DFT results

A sheet of GaS (gallium(II) sulfide) (two monolayers stacked with a 180° twist, sulfur above sulfur) was studied in PBE+D3(BJ), where its a equals 3.603 Å, its mean nearest-neighbour distance equals 2.356 Å, its vertical distance between the top and bottom atoms equals 13.02 Å and its spacing d between monolayer centers in the bilayer equals 8.343 Å. Within rev-vdW-DF2, a sheet of B<sub>2</sub>CTe (parallel bilayer, B-on-Te stacking) is found to have an a of 3.069 Å, a mean nearest-neighbour distance of 1.803 Å, a vertical distance between the top and bottom atoms of 9.360 Å and a spacing d between monolayer centers in the bilayer of 6.239 Å. Within r²SCAN, orthorhombic Pd<sub>2</sub>GeSi (space group Pmc2<sub>1</sub>) is found to have an a of 3.496 Å, a lattice constant b of 6.214 Å, a lattice parameter c of 5.698 Å, a crystallographic density D<sub>x</sub> of 8.411 g/cc, a mean nearest-neighbour distance of 2.463 Å and a mean nearest-neighbour (NN) distance of palladium for a coordination number of 6 of 2.549 Å. A sheet of PtSSe (two monolayers stacked with a 180° twist, selenium above platinum) was studied in PBE+D3(BJ), where its a equals 3.630 Å, its mean nearest-neighbour distance equals 2.444 Å, its vertical distance between the top and bottom atoms equals 7.796 Å and its spacing d between monolayer centers in the bilayer equals 5.236 Å.